First-principles data

the gas-phase dissociative ionization e⁻ + SnCl3(NH2) → SnCl3⁺ + NH2 + 2 e⁻ was studied in PBE0-D3(BJ)//ωB97X-D3(BJ) (remark: not checked against measurements), where its thermochemical threshold energy at 0 K equals 11.58 eV.

Within r2SCAN, a Ga atom (bonded to 4 O; to 5 O without the defect; 2.25 Å from the defect) at an O vacancy (charge 0; the missing O was bonded to 2 Ga and 1 Zn; nearest metals Zn at 1.5 Å, Ga at 1.6 Å, Ga at 2.3 Å, Ga at 2.5 Å and Ga at 3.4 Å) in amorphous phase of In-Ga-Zn-O with 2:1:1 cation stoichiometry (remark: not checked against measurements; a learned potential made the glass; with the core hole its sign may differ) is found to have an initial-state Ga 1s binding-energy shift (relative to its element's mean in the defect-free film) of 0.51 eV and an initial-state Ga 1s binding-energy shift (relative to the same atom without the defect) of 0.29 eV.

Within r2SCAN + transition-state theory with r2SCAN vibrations, the La adatom on Si-terminated ThSi2-type LaSi2(112) (ideal cut, lowest-energy termination) (remark: this method missed its lab check on pure metals' adatoms; a lower path may exist; uses lower magnetic states in which it wasn't relaxed; this ideal face wouldn't be stable in equilibrium) is found to have a log10 of the defect's own diffusion coefficient in cm²/s at 300 °C (along [-110]) of -27.7, a log10 of the surface mass-transport diffusivity δD in cm³/s at 100 °C (along [-110], stoichiometric crystal) of -91.2, a log10 of the surface mass-transport diffusivity δD in cm³/s at 300 °C (along [-110], stoichiometric crystal) of -62.3 and a log10 of the surface mass-transport diffusivity δD in cm³/s at 400 °C (along [-110], stoichiometric crystal) of -54.3.

Within ωB97M-V/SMD//B3LYP-D4 with 12 explicit outer waters, aqueous [Ce(HO2)3(H2O)3] (roughly tricapped trigonal prismatic, doublet, ligand bound by 3 O and 3 OH, protonated at coordinated O ×3; ligand, in any protonation state: peroxide) is found to have a total intrinsic atomic orbital charge on the outer waters of -0.04 e.

the gas-phase reaction Nb(NMe2)5 + H2O → Nb(NMe2)4(OH) + HNMe2 was studied in transition-state theory on r2SCAN-D4//PBE0-D3(BJ) (remark: not checked against measurements; the reactants first form a complex; the barrier from the reactants' complex may be much higher), where its log10 of the rate per molecule in s⁻¹ under 100 Pa of the co-reactant (200 °C) equals 3.1, its log10 of the rate per molecule in s⁻¹ under 100 Pa of the co-reactant (300 °C) equals 2.9 and its log10 of the rate per molecule in s⁻¹ under 100 Pa of the co-reactant (400 °C) equals 2.7.

Fᵢ-W_In in InGaZnO₄ (IGZO) (space group P2/m) (with its cations ordered, in its lowest form at each charge) was studied in HSE06 (remark: not checked against measurements), where its relaxation volume (charge +2, Fermi level at the valence band top) equals 11.9 Å³, its relaxation volume (charge +2, Fermi level at the conduction band bottom) equals 19.3 Å³, its slope of the formation energy with tensile biaxial strain in the (001) plane (charge +2, Fermi level at the valence band top) equals 84 meV/% and its slope of the formation energy with tensile strain under uniaxial stress along [100] (charge +2, Fermi level at the valence band top) equals 54 meV/%.

N₂H₄/ε-TaN(101̄1) (N-terminated surface) was studied in rev-vdW-DF2, where its zero-point energy change on adsorption equals 0.09 eV, its net Bader charge on the adsorbate equals 0.04 e, its work function change on adsorption (one adsorbate per 1.12 nm²) equals -1.08 eV and its highest harmonic wavenumber of the adsorbate equals 3339 cm-1.

The etch step (*Si)3Si• + CH3Cl(g) → (*Si)3SiCl + CH3(g) (the dangling bond taking Cl from CH3Cl) on Si(111) with a full layer of F, one on each top Si atom (1.15 nm² cell) was studied in r2SCAN+rVV10 (remark: this method missed its lab check on barriers; semilocal DFT tends to lower or remove radicals' barriers), where its activation barrier (from the adsorbed state) equals 0.22 eV, its transition-state energy (relative to the separated reactants) equals -0.11 eV, its reverse barrier (from the adsorbed products) equals 0.53 eV and its overall barrier (largest rise from any state to a later one, desorption included) equals 0.22 eV.

Within PBE0-D3(BJ)//ωB97X-D3(BJ), the gas-phase dissociation GaHI2 → GaI2 + H (remark: not checked against measurements) is found to have a bond dissociation energy at 0 K of 2.89 eV.

Within harmonic transition-state theory on rev-vdW-DF2, dissociation of adsorbed CH₃N into CH₂N* and H* on Si-terminated TaSi₂(101̄2) (remark: this method missed its lab check on barriers; the surface itself rearranges) is found to have a log10 of the forward rate constant in s⁻¹ (200 °C) of 3.3, a log10 of the forward rate constant in s⁻¹ (300 °C) of 5.0, a log10 of the forward rate constant in s⁻¹ (400 °C) of 6.2 and a log10 of the backward rate constant in s⁻¹ (300 °C, per site at unit coverages) of 7.5.

Within optB88-vdW//rev-vdW-DF2, C₂H₄ on Mo(110) (remark: the same calculation in rev-vdW-DF2 missed its lab check) is found to have an adsorption energy (negative if bound) of -1.66 eV and a formation energy (against CH4(g) and H2(g)) of 0.65 eV.

Within r2SCAN+rVV10, the reaction O-H* + Ru(EtCp)2 → O-Ru(EtCp)* + EtCpH (Ru(EtCp)2 = bis(ethylcyclopentadienyl)ruthenium) at a full inhibitor layer of (dimethylamino)trimethylsilane (bound by SiMe3(NMe2) + H* → SiC3H9* + C2H7N; 2.7 per nm²) on amorphous WO3 with 4.1 OH per nm² (a model of tungsten's native oxide) (1.46 nm² cell) (remark: an unconfirmed saddle; one patch of a glass that a learned potential made) is found to have a Bader charge of the reacting O atom at the transition state of -1.03 e, a Bader charge of the reacting H atom at the transition state of 0.05 e, a Bader charge of the reacting Ru atom at the transition state of 0.84 e and a Bader charge of the reacting C atom at the transition state of 0.01 e.

Within HSE06, the Zr_Si defect in alpha-quartz silica (charge -1, spin 1/2, about C2 symmetry, nucleus: O with 1 Si at 1.58 Å and 1 Zr at 2.02 Å, 2.02 Å from the atom with the most spin, mean of 2 alike) (remark: a lower, rearranged state exists) is found to have a principal ¹⁷O hyperfine value (smallest in size) of 3.03 MHz, a principal ¹⁷O hyperfine value (middle in size) of 4.20 MHz, a principal ¹⁷O hyperfine value (largest in size) of -8.43 MHz and a core-polarization part of the isotropic ¹⁷O hyperfine coupling of 2.30 MHz.

Within RPBE on rescaled r2SCAN geometries, the N_i–P_Cu defect pair in Cu (copper) (space group Fm3̄m) (108-site supercell) (remark: not checked against measurements) is found to have a binding energy (of the most stable configuration found, positive if they attract) of 0.513 eV.

Si–O bond cleavage by aqueous OH⁻ in the low-k organosilicate cluster model Si(OSiH₃)(CH₃)₂-OSiH₃ (3 further explicit waters, etchant at 1 mol/L, associative path) was studied in B3LYP-D4/C-PCM (remark: this method missed its lab check), where its Gibbs energy rise at 25 °C (between the two points that set ωB97M-V's barrier) equals 77.2 kJ/mol.

Within LAK on r2SCAN geometries, a Ga atom (bonded to 4 O; 3.23 Å from the defect) at interstitial H (charge -1; as H on metal; nearest metals Zn at 1.6 Å, In at 2.1 Å, Ga at 2.4 Å, Ga at 3.1 Å and Ga at 3.2 Å) in amorphous phase of In-Ga-Zn-O with 1:3:2 cation stoichiometry (remark: such values missed their lab check; a learned potential made the glass; usually not the lowest form at this charge; includes a lasting rearrangement of the glass) is found to have a quadrupole coupling C_Q of ⁷¹Ga of 18.6 MHz.